First-principles data

Mo substituting for Si at the coincidence interface of Si-terminated CoSi2(111) with Ru(0001), one solute atom per 0.86 nm², matched at 7:13 surface cells, rotated by 5.2°, Ru strained by 2% and 2% by RPBE (remark: the same calculation in r2SCAN missed its lab check; an idealized interface, with no sites tried inside the Ru; the conductor would break within itself first) → ΔW_sep per solute atom (Rice-Wang), solute on the CoSi2 fracture surface, negative for embrittlement -0.28 eV
reaction Ir(Me-amd)(CO)2* → Ir(Me-amd)(CO)* + CO* on Ir(111) precovered with 15.5 Zn per nm², 1.61 nm² cell, Me-amd: N,N'-dimethylacetamidinate by rev-vdW-DF2 → d(Ir–C) at the transition state for the bond being cleaved 2.85 angstrom, ν‡ (magnitude of the imaginary frequency, fixed slab) 59 cm⁻¹, net Bader charge of the adsorbate at the transition state -0.70 e, ZPE difference between transition state and initial state -0.06 eV
Ge(111):Cl with one Cl on every top-layer Ge atom, plus 1.6 adsorbed Cl per nm², removal of one surface atom as GeCl(g), in-plane supercell area: 1.25 nm2 by RPBE//r²SCAN+rVV10 (remark: not checked against measurements; a rebuilt layer, which a real surface needn't reach; an upper bound) → removal energy at the easiest site found, with any ligands taken from the surface 2.23 eV
NbSi2 (P6222), Ag_Nb center by r2SCAN meta-GGA → Ag Bader charge -0.18 e, atomic magnetic moment of silver 0 μ_B, Ω_rel 2.6 Å³, nearest Ag–Si separation 2.66 angstrom, nearest Ag–Nb separation 3.24 angstrom
β-Si3N4(0001) with NH2 and NH coverages of 6.0 and 6.0 nm⁻², band of the symmetric N-H stretch of weakly hydrogen-bonded NH2 bonded to Hf and Si (one mode per cell) at the reacting site after the step N-Hf(NH2)(NEtMe)2* + NH3 → N-Hf(NH2)2(NEtMe)* + HNEtMe (earlier: Hf(NEtMe)4 binds at N-H and loses NEtMe as HNEtMe, then NH3 replaces the grafted group's NEtMe with NH2, releasing HNEtMe), slab model with a cell area of 1.5 nm² by rev-vdW-DF2 (remark: such values missed their lab check in r2SCAN+rVV10; the product may have lower forms) → wave number (harmonic) 3346 cm⁻¹
Si vacancy near the nitrided SiO2/4H-SiC interfaces on both polar faces, 1.3 Å into the 4H-SiC from interface 2, the C face, (000-1), of 4H-SiC against nitrided SiO2, at a site bonded to 2 C + 2 N by HSE06 hybrid DFT (remark: one site in one model; the defect moves or rebonds away from this site; includes a wider rearrangement of the stack; not converged with the cell's size; this method missed its lab check) → effective correlation energy U (negative for negative-U behavior), charge state +1 -0.13 eV, effective correlation energy U (negative for negative-U behavior), charge state 0 0.67 eV
gaseous AlHEt, name: ethylhydridoaluminium by binary-encounter-Bethe (BEB) theory on G0W0 levels//ωB97X-D3(BJ) (remark: not checked against measurements) → total EI cross section (8 eV) 0.0834 Å², total EI cross section (10 eV) 0.511 Å², total EI cross section (12 eV) 1.15 Å², total EI cross section (15 eV) 2.50 Å², total EI cross section (20 eV) 5.05 Å², total EI cross section (30 eV) 8.23 Å²
low quartz (SiO2), F_O–Zr_Si, lowest-energy configuration for each charge state by DD-r²SCAN (remark: not checked against measurements) → lowest principal elastic dipole moment at charge -1 and EF = Ev (positive sign: defect expands the lattice) 1.9 eV, middle eigenvalue of the elastic dipole tensor, charge state -1, EF at the valence band maximum (positive for lattice expansion) 5.4 eV, P1 in the -1 charge state for EF = Ev (elastic dipole principal values ordered P1 ≥ P2 ≥ P3, positive for dilatation of the crystal) 14.6 eV
(-111)-oriented monoclinic ZrO2 with a bare surface, band of the Mo-Cl stretch of Cl bonded to Mo (one mode per cell) at the reacting site after the step MoO2Cl2 → MoO2Cl* + Cl*, slab model with a cell area of 1.3 nm² by DFT (PBEsol) (remark: not checked against measurements; the product may have lower forms; rough, from few k-points) → sum of the two in-plane components of the infrared intensity per cell 2.3 km/mol
ordered Hf0.5Zr0.5O2 (P-1), Sr_Hf center, alloy with an ordered atomic arrangement by r2SCAN meta-GGA → nearest-neighbor Sr-O distance (charge state 0) 2.28 angstrom, Sr off-site displacement, q = 0 0.18 angstrom, nearest-neighbor Sr-O distance (charge state -1) 2.28 angstrom, Sr off-site displacement, q = -1 0.16 angstrom
amorphous InGaZnO4 with a surface OH density of 6.9 nm⁻², band of the rock of CH3 bonded to Al (the higher in wavenumber of 2 such; 2 modes per cell) at the reacting site before the step O-H* + O-AlMe2* → (O)2AlMe* + CH4 (earlier: AlMe3 monomer binds at O-H and loses Me as CH4), slab model with a cell area of 1.2 nm² by rev-vdW-DF2 (remark: such values missed their lab check in r2SCAN+rVV10; one small patch, and a learned potential made the glass) → intensity-weighted band center in the harmonic approximation 686 cm⁻¹
Al3Os2 (I4/mmm), unsupported Ø 0.63 nm nanowire with [110] axial orientation, made, periodic Al6Os4 cell of 10 atoms, current parallel to the wire, at 300 K by RPBE on rescaled r²SCAN geometries (remark: not checked against measurements; functionals differ widely on its moments) → Sharvin conductance 3.03 G₀, ballistic Landauer conductance per cross-sectional area G/A 0.737 ×10¹⁵ S/m², ballistic conductance per area normalized to the bulk value 1.32, ratio of electrical conductivity to that of the bulk for a common constant relaxation time 1.04